DFT results

Q: What does PBEsol on HSE06 geometries give for an Ag-on-Si substitution in beta-N4Si3 (space group No. 176) (charge -2, spin 1/2, about Cs symmetry, nucleus: Ag with 4 N at 2.04 to 2.09 Å, part of the defect and with the most spin) (remark: transition-metal guests' couplings missed their lab check; the orbital term is left out, and may be large)?
A: The isotropic ¹⁰⁷Ag hyperfine coupling a is 31.2 MHz and the axial ¹⁰⁷Ag hyperfine coupling b (A∥ = a + 2b) is -27.3 MHz.

Task: estimate the HSE06 result for a defect pair of H at an interstitial site and an Ag-on-Zn substitution in wurtzite OZn (space group No. 186) (charge +1, spin 1/2, about Cs symmetry, nucleus: Ag with 3 O at 2.02 to 2.17 Å and 1 H at 2.05 Å, part of the defect and with the most spin) (remark: transition-metal guests' couplings missed their lab check; sensitive to the k-mesh; the orbital term is left out, and may be large).
Answer: isotropic ¹⁰⁷Ag hyperfine coupling a 14.3 MHz and axial ¹⁰⁷Ag hyperfine coupling b (A∥ = a + 2b) 25.4 MHz